beta-silicon nitride, Ag in an interstitial position (Ag_i), net spin 0 μB at charge +1 and 1 μB at charge 0 | DD-r²SCAN | (1+/0) defect level above the top of the valence band: 5.19 eV | (1+/0) defect level below the bottom of the conduction band: 1.76 eV
tellurium-I, Ta in an interstitial position (Ta_i) | r²SCAN+rVV10 with HSE06 band edges (remark: an unsure finite-size correction; a lower state may be missing; spin-orbit coupling matters here, and is left out; less sure for a partly filled d or f shell; a charge may not be stable; this method missed its lab check) | (3+/2+) defect level above the top of the valence band: 0.19 eV | (3+/2+) defect level below the bottom of the conduction band: 0.42 eV | (2+/1+) defect level above the top of the valence band: 0.40 eV | (2+/1+) defect level below the bottom of the conduction band: 0.21 eV | (1+/0) defect level above the top of the valence band: 0.45 eV | (1+/0) defect level below the bottom of the conduction band: 0.17 eV
pristine C54 TiSi2(001), Cl atom (bonded to Ti of the surface) of reacted MoO2Cl2 (split into ClMoO2 (on Si and Ti) and Cl (on Ti)), coverage 0.64 per nm² | r²SCAN ΔSCF on r²SCAN+rVV10 geometries (remark: not checked against measurements; the thin slab distorts; the surface is metastable, as it has a lower form; other products may be lower) | BE(Cl 2p3/2) + Φ(adsorbate-free surface) − BE(Cl 2p3/2, Cl bonded to Mo in MoO2Cl2 gas): -4.70 eV | Cl 2p3/2 CLS in the initial-state approximation, relative to Cl bonded to Mo in gas-phase MoO2Cl2, after addition of the adsorbate-free slab's work function: -2.25 eV | final-state contribution to the Cl 2p3/2 core-level shift relative to Cl bonded to Mo in gas-phase MoO2Cl2, with the work function of the adsorbate-free surface added: -2.45 eV
rhodium atom replacing tungsten in a free-standing 2H-WSe2 monolayer | HSE | favoured charge state q for EF in the middle of the gap: 0.00 e | highest thermodynamically stable charge state: 1 e | most negative thermodynamically stable charge: -1 e